DFT results

La2MnO6 (C2/c) by r²SCAN+U -> electron density of states mass 9.3 m_e, effective density of conduction states at 300 K 7.1e+20 per cm³, distance to the next conduction band of its spin 0.00 eV, hole mass 3.2 m_e, hole density of states mass 3.7 m_e, effective density of valence states at 300 K 1.8e+20 per cm³
C$_{20}$H$_{20}$MnN$_{2}$O$_{8}$ (P-1, No. 2) by r²SCAN+rVV10 -> shear modulus 9.1 GPa, Young's modulus 24.0 GPa, Poisson ratio 0.32, density 1.72 g/cm³, hydrostatic bulk modulus 19.5 GPa, universal anisotropy index 5.8
ordered Hf$_{0.5}$Ti$_{0.5}$N (R-3m, No. 166) by r²SCAN -> mean Bader charge (Hf) 2.10 e, mean Bader charge (Ti) 1.77 e, mean Bader charge (N) -1.94 e
Br$_{2}$CuGaI$_{2}$ (P1, No. 1) by r²SCAN+rVV10 -> electron density of states mass 0.53 m_e, effective density of conduction states at 300 K 9.7e+18 per cm³, distance to the next conduction band 1.66 eV, hole mass 2.9 m_e, hole density of states mass 4.1 m_e, effective density of valence states at 300 K 2.1e+20 per cm³
FeCoIr2Be2Si2 (P-4m2) by r²SCAN -> wavelength (dip in reflectance) 460 nm, reflectance (dip in reflectance) 43 %
CuC$_{2}$O$_{4}$·3H$_{2}$O (Pcca, No. 54) by r²SCAN+U+rVV10 -> field gradient Vzz (Cu) -23.4 ×10²¹ V/m², field gradient's asymmetry (Cu) 0.00, quadrupole coupling size (Cu) 124 MHz, highest NQR line (Cu) 62.1 MHz, field gradient Vzz (C) 3.82 ×10²¹ V/m², field gradient's asymmetry (C) 0.35
La$_{5}$Ni$_{2}$Zn intermetallic (I4/mcm, No. 140) by r²SCAN -> resistivity times mean free path along worst axis 26.8 ×10⁻¹⁶ Ω m², spin polarisation of current -9 %
CePt$_{4}$In intermetallic (F-43m, No. 216) by r²SCAN -> volume 18 Å³ per atom
La$_{2}$MgS$_{3}$ (lanthanum magnesium sulfide) (P-3m1, No. 164) by r²SCAN -> states at the Fermi level per eV per atom of its element (La 5d) 0.58, states at the Fermi level per eV per atom of its element (La 4f) 0.13, states at the Fermi level per eV per atom of its element (S 3p) 0.031
half-Heusler NiSbTb by r²SCAN -> mean Bader charge (Tb) 1.50 e, mean Bader charge (Ni) -0.69 e, mean Bader charge (Sb) -0.81 e
BaNb2O6 (P-31m) by r²SCAN -> bulk modulus 94 GPa
HgCd$_{2}$Cl$_{6}$ (mercury cadmium chloride) (C2/m, No. 12) by r²SCAN + spin-orbit coupling -> valence spin splitting 0.00 meV, valence spin splitting coefficient α 0.00 eV Å, conduction spin splitting 0.00 meV, conduction spin splitting coefficient α 0.00 eV Å
Mg2RhAg (Fm-3m) by r²SCAN -> mean Bader basin volume (Mg) 5.6 Å³, mean Bader basin volume (Rh) 28.4 Å³, mean Bader basin volume (Ag) 24.7 Å³
K14Fe4O13 (P21/c) by r²SCAN+U -> formation energy -1.6 eV per atom
La$_{2}$Cu$_{2}$In intermetallic (P4/mbm, No. 127) by r²SCAN -> states at the Fermi level per eV per atom of its element (La 5d) 0.97, states at the Fermi level per eV per atom of its element (La 4f) 0.10, states at the Fermi level per eV per atom of its element (Cu 3d) 0.073, states at the Fermi level per eV per atom of its element (In 5s) 0.022, states at the Fermi level per eV per atom of its element (In 5p) 0.60
LaNi$_{3}$Zn$_{9}$ intermetallic (C2/m, No. 12) by r²SCAN -> nearest neighbours (Ni–Ni) 2.47 Å, nearest neighbours (Ni–Zn) 2.47 Å, nearest neighbours (La–Zn) 3.07 Å
Ca2S6Tl3U (C2/m, No. 12) by HSE -> theoretical band gap 2.2 eV
Pt$_{3}$RhTe$_{8}$ (platinum rhodium telluride) (C2/m, No. 12) by r²SCAN+rVV10 -> permittivity at 633 nm (ε1) -0.17, permittivity at 633 nm (ε2) 28
La$_{2}$YScTe$_{4}$ (lanthanum yttrium scandium telluride) (P2/m, No. 10) by r²SCAN+rVV10 -> plasma frequency 4.55 eV, rms Fermi velocity 6.04 ×10⁵ m/s, resistivity times mean free path 15.2 ×10⁻¹⁶ Ω m², lowest plasma frequency 4.45 eV, highest plasma frequency 4.71 eV, resistivity times mean free path along best axis 14.3 ×10⁻¹⁶ Ω m²
Mg$_{11}$Mn$_{2}$O$_{13}$ (magnesium manganese oxide) (Immm, No. 71) by r²SCAN -> mean spins with what they induce (Mn) 4.93 μB
NiAuZn$_{6}$ intermetallic (P4/mmm, No. 123) by r²SCAN -> mean Bader charge (Ni) -0.29 e, mean Bader charge (Au) -0.87 e, mean Bader charge (Zn) 0.19 e
NaCoBr3 (Ama2) by r²SCAN+U+rVV10 -> hole mass (along a) 0.96 m_e, hole mass (along c) 19 m_e
CsLaZnSe$_{3}$ (cesium lanthanum zinc selenide) (Cmcm, No. 63) by r²SCAN + spin-orbit coupling -> valence spin splitting 0.00 meV, valence spin splitting coefficient α 0.00 eV Å, conduction spin splitting 0.00 meV, conduction spin splitting coefficient α 0.00 eV Å
BaCdFSb (P4/nmm, No. 129) by r²SCAN+rVV10 -> electrons per atom (filled shells, Ba 5p) 6.0, band centre from the valence band top (filled shells, Ba 5p) -13.49 eV, electrons per atom (filled shells, Cd 4d) 10, band centre from the valence band top (filled shells, Cd 4d) -9.09 eV, electrons per atom (filled shells, Sb 5s) 1.8, band centre from the valence band top (filled shells, Sb 5s) -9.04 eV